formula & functional & remark & result \\
\hline
dissociation of adsorbed CHCHO into adsorbed C$_2$H$_2$ and O on Ru(10-15) & harmonic transition-state theory on optB88-vdW//rev-vdW-DF2 & the same calculation in rev-vdW-DF2 missed its lab check on barriers & log10 of the forward rate constant in s⁻¹ (200 °C) 6.7; log10 of the forward rate constant in s⁻¹ (300 °C) 7.8; log10 of the forward rate constant in s⁻¹ (400 °C) 8.6; log10 of the backward rate constant in s⁻¹ (300 °C, per site at unit coverages) -2.1 \\
the reaction BH2N(CH3)2* → BHN(CH3)2* + H* on Mo(110) & harmonic transition-state theory on rev-vdW-DF2 & this method missed its lab check on barriers & log10 of the forward rate constant in s⁻¹ (200 °C) 9.4; log10 of the forward rate constant in s⁻¹ (300 °C) 10.2; log10 of the forward rate constant in s⁻¹ (400 °C) 10.8; log10 of the backward rate constant in s⁻¹ (300 °C, per site at unit coverages) 8.7; log10 of the reaction probability per collision from the gas (300 °C) 0.0 \\